First-principles data

Ni6Cu7Al (Amm2), Zn substituting for Ni (site 1 of 6), 8.33% Zn | r²SCAN+rVV10 | density of states within about 0.4 eV of the Fermi energy 0.725 states/eV per atom | electron spin polarization in an energy window around EF -40.64 % | total magnetization of the cell 3.829 μ_B | highest spin moment of any atom 0.534 μ_B
NbMo6 (R-3), neutral molybdenum on the niobium site, periodic cell with 35 atoms | GGA-PBEsol | density of states within about 0.4 eV of the Fermi energy 0.576 states/eV per atom
Ba2GaAl4Si3 (P-4m2), neutral aluminum monovacancy (site 3 of 3), periodic cell with 40 atoms | GGA-PBEsol | density of states within about 0.4 eV of the Fermi energy 0.308 states/eV per atom
AlB2-type ScB2, zinc on the scandium site, substituted fraction x = 1/8 | HSE | density of states within about 0.4 eV of the Fermi energy 0.203 states/eV per atom